{"formula": "NaSr2ReO6", "sg": "P21/c", "xc": "r2SCAN meta-GGA", "theoretical least direct gap [eV]": 2.71, "theoretical band gap with spin-orbit coupling [eV]": 2.55}
{"formula": "DyIrSi3", "sg": "I4mm", "xc": "r2SCAN meta-GGA", "nearest neighbours (Ir–Si) [Å]": 2.32, "nearest neighbours (Dy–Si) [Å]": 3.05}
{"formula": "Rb2TlF3", "sg": "C2/m", "xc": "r2SCAN meta-GGA", "volume [Å³ per atom]": 22.1}
{"formula": "La2Pd6As", "sg": "R-3m", "xc": "r2SCAN meta-GGA", "colour CIELAB (L*)": 75, "colour CIELAB (a*)": -3, "colour CIELAB (b*)": 3, "colour CIELAB (C*)": 5}
{"formula": "Y3BBi", "sg": "Cmmm", "xc": "r2SCAN+rVV10", "states at Fermi level with spin-orbit coupling [per eV per atom]": 0.43}
{"formula": "MnSnO(PO4)", "sg": "P-1", "xc": "r2SCAN+U", "mean spins with what they induce (Mn) [μB]": 5}
{"formula": "C5H11GdO8", "sg": "P2_1/m", "xc": "r2SCAN+rVV10", "nearest neighbours (H–O) [Å]": 0.99, "nearest neighbours (H–C) [Å]": 1.09, "nearest neighbours (C–O) [Å]": 1.26, "nearest neighbours (Gd–O) [Å]": 2.34}
{"formula": "La2US5", "sg": "Pnma", "xc": "r2SCAN meta-GGA", "mean Bader basin volume (La) [Å³]": 20.5, "mean Bader basin volume (U) [Å³]": 19.0, "mean Bader basin volume (S) [Å³]": 25.8}
{"formula": "LaInO3 (lanthanum indate)", "sg": "R-3c", "xc": "r2SCAN meta-GGA", "electrons per atom (filled shells, In 5p)": 0.7, "band centre from the valence band top (filled shells, In 5p) [eV]": -2.83, "electrons per atom (filled shells, O 2p)": 4.9, "band centre from the valence band top (filled shells, O 2p) [eV]": -1.65}
{"formula": "Li2Cu3(SeO3)2(SeO4)2", "sg": "C2/c", "xc": "r2SCAN shifted to the HSE06 gap", "refractive index at long wavelengths": 1.81, "electronic permittivity": 3.27, "refractive index at 589 nm": 1.84, "birefringence at long wavelengths": 0.139, "birefringence at 589 nm": 0.157, "Abbe number": 31}
{"formula": "Y2CuGe4O12", "sg": "P-1", "xc": "r2SCAN meta-GGA", "energy above hull [meV/atom]": 25, "cohesive energy [eV/atom]": 5.53, "density [g/cm³]": 4.79}
{"formula": "C14H26NiO6", "sg": "P-1", "xc": "r2SCAN+rVV10", "elastic constant (C11) [GPa]": 31.4, "elastic constant (C12) [GPa]": 9.3, "elastic constant (C13) [GPa]": 8.9, "elastic constant (C22) [GPa]": 17.8, "elastic constant (C23) [GPa]": 9.5, "elastic constant (C33) [GPa]": 18.0}
{"formula": "CsNaPtP2", "sg": "Cmcm", "xc": "r2SCAN+rVV10", "quadrupole coupling size (Na) [MHz]": 2.26, "highest NQR line (Na) [MHz]": 1.13, "field gradient Vzz (P) [×10²¹ V/m²]": 4.29, "field gradient's asymmetry (P)": 0.61}
{"formula": "La5Cu4Zn", "sg": "P4/mmm", "xc": "r2SCAN meta-GGA", "elastic constant (C11) [GPa]": 83.0, "elastic constant (C12) [GPa]": 40.6, "elastic constant (C13) [GPa]": 42.0, "elastic constant (C33) [GPa]": 81.3, "elastic constant (C44) [GPa]": 23.2, "elastic constant (C66) [GPa]": 25.0}
{"formula": "Ni2CuGa2", "sg": "P4/mbm", "xc": "r2SCAN meta-GGA", "reflectance (450 nm) [%]": 50, "reflectance (550 nm) [%]": 49, "reflectance (633 nm) [%]": 46, "reflectance (650 nm) [%]": 46}
{"formula": "Fe2TcCl8", "sg": "C2/m", "xc": "r2SCAN+U+rVV10", "hole mass (along c) [m_e]": 6.2, "hole mass (along b) [m_e]": 9.6}
{"formula": "TlBr2", "sg": "Pnna", "xc": "r2SCAN+SOC", "valence spin splitting [meV]": 0.00, "valence spin splitting coefficient α [eV Å]": 0.00, "conduction spin splitting [meV]": 0.00, "conduction spin splitting coefficient α [eV Å]": 0.00}
{"formula": "KMo3S3", "sg": "P6_3/m", "xc": "r2SCAN meta-GGA", "energy of formation [eV per atom]": -0.95}
{"formula": "BaCa4Te5", "sg": "C2/m", "xc": "r2SCAN+rVV10", "volume [Å³ per atom]": 34.1}
{"formula": "Cs2LiYAt6", "sg": "Fm-3m", "xc": "r2SCAN+rVV10", "mean Bader basin volume (Cs) [Å³]": 43.8, "mean Bader basin volume (Li) [Å³]": 4.2, "mean Bader basin volume (Y) [Å³]": 16.4, "mean Bader basin volume (At) [Å³]": 57.5}
{"formula": "Ti2NiPdSn2", "sg": "Pm", "xc": "r2SCAN meta-GGA", "shear modulus [GPa]": 62.8, "Young's modulus [GPa]": 163, "Poisson ratio": 0.30, "density [g/cm³]": 7.50, "hydrostatic bulk modulus [GPa]": 134, "universal anisotropy index": 0.03}
{"formula": "Sc3HfPd4", "sg": "R-3m", "xc": "r2SCAN meta-GGA", "states at Fermi level with spin-orbit coupling [per eV per atom]": 0.63}
{"formula": "KMgBO3", "sg": "P2_13", "xc": "r2SCAN meta-GGA", "mean Bader charge (K) [e]": 0.87, "mean Bader charge (Mg) [e]": 1.76, "mean Bader charge (B) [e]": 2.38, "mean Bader charge (O) [e]": -1.67}
{"formula": "Fe15Co", "sg": "Pm-3m", "xc": "r2SCAN meta-GGA", "mean Bader charge (Fe) [e]": 0.02, "mean Bader charge (Co) [e]": -0.26}